DFT (LDA) run on RhAu2Zn3 [P4/mmm] (remark: doubtful: it includes the strain energy of another functional's geometry) finished: energy of formation = -0.30 eV per atom
BLYP run on rhombohedral Na4AgCl5 [R-3m] (remark: doubtful: it includes the strain energy of another functional's geometry) finished: energy of formation = -1.68 eV per atom
PBEsol+DMFT run on tetragonal MgIr4NiGa2 [P4/mmm], point defect V(Ir)[0], 32-atom supercell finished: largest lasting moment of a d shell in the paramagnet = 0.323 μB, largest instantaneous moment of a d shell = 1.086 μB
DFT (r2SCAN) run on trigonal MgZn3Te4 (11-20) surface [P3m1], 8.7 Å thick film finished: electron affinity = 3.04 eV
DFT (r2SCAN) run on rhombohedral Ag6Cu (11-20) surface [R-3m], 4.3 Å thick film finished: mean distance to the nearest neighbour = 2.727 Å, distance between the film's outermost nuclei = 2.831 Å, shortest distance between two atoms = 2.336 Å
SevenNet-0 (machine-learned potential) run on orthorhombic Ga5Ge (100) surface [Cmmm], 11.7 Å thick film finished: surface energy = 0.22 J/m²
r2SCAN+D3(BJ) run on trigonal SnPtSe4 [P-3m1], point defect Al(Pt), 25% Al-doped (remark: doubtful) finished: lattice constant c = 22.82 Å
rVV10 run on orthorhombic TiBr2I [Amm2], point defect O(i)[0], 32 atoms per supercell, pure elements as reference finished: defect formation energy = -2.49 eV
DFT (PBEsol) run on HfMo2O8, two-dimensional structure finished: electron affinity = 5.40 eV
DFT (LDA) run on orthorhombic MgZn2Se2Te (100) surface [Imm2], 8.3 Å thick film finished: electron affinity = 3.75 eV
DFT (r2SCAN) run on trigonal WVS3Te [P3m1], point defect As(S) (site 5 of 6), 1 of 18 replaced (remark: doubtful: it includes the strain energy of another functional's geometry) finished: substitution energy = 1.47 eV
PET-OMat-S (machine-learned potential) run on tetragonal RuAl2 [I4/mmm], point defect Ti(Al), 1 of 18 replaced finished: substitution energy = 0.59 eV
r2SCAN+SOC run on tetragonal LaRu2Ga2B [P4/mmm], point defect Li(Ga), 1 of 8 replaced finished: density of states within about 0.4 eV of the Fermi level = 0.383 states/eV per atom
hybrid DFT (HSE06) run on orthorhombic CuGe2As3 (010) surface [Imm2], 5.9 Å thick film finished: work function = 5.07 eV
r2SCAN+SOC run on monoclinic CsRb2LaF6 (010) surface [C2/m], 14.0 Å thick film finished: ionization potential = 7.17 eV
mBEEF run on Nb2V2C3 [R3m], Ta substituting for Nb (6-fold site), 1 in 8 finished: density of states within about 0.4 eV of the Fermi level = 0.558 states/eV per atom